Ca5O4Se (space group C2/m) was studied in SevenNet-l3i5 (machine-learned potential), where its lowest optical phonon at the zone centre (negative if imaginary) equals 100.7 cm⁻¹. Within r2SCAN, Ga2AlAs3 (space group I-4m2) (+2.4% biaxial strain in the (001) plane) is found to have a lowest optical phonon at the zone centre (negative if imaginary) of 84.06 cm⁻¹. trigonal CuEu₂H₆ (space group P-3m1, trigonal) was studied in MACE-MPA-0 (machine-learned potential), where its lowest optical phonon at the zone centre (negative if imaginary) equals 117.5 cm⁻¹. monoclinic C₂Cr₂MoTa (space group Pm, monoclinic) was studied in HSE06, where its lowest optical phonon at the zone centre (negative if imaginary) equals 127.6 cm⁻¹. Within PBEsol, orthorhombic O₄SiTi (space group Pmmm, orthorhombic) (ε_biax = -2% in the (001) plane) is found to have a lowest optical phonon at the zone centre (negative if imaginary) of 68.08 cm⁻¹. Within MACE-MPA-0 (machine-learned potential), HgZn2S2Se (space group P3m1) is found to have a lowest optical phonon at the zone centre (negative if imaginary) of 32.75 cm⁻¹. cubic Hf₃Ir (space group Pm-3n, cubic) was studied in PBEsol, where its lowest optical phonon at the zone centre (negative if imaginary) equals 55.00 cm⁻¹. Within PBEsol, cubic CoIn₂ (space group Fm-3m, cubic) is found to have a lowest optical phonon at the zone centre (negative if imaginary) of 145.9 cm⁻¹.